Simulation summary

Sr3Pd3Cu (C2/m, #12) | r2SCAN | states at the Fermi level: 0.30 per eV per atom